{"compound": "TiW₄", "space_group": "R-3m", "method": "LDA", "average volume per atom [A^3/atom]": 15.2}
{"compound": "SnFe3Ge2", "space_group": "P6/mmm", "method": "r2SCAN", "average volume per atom [A^3/atom]": 15.7}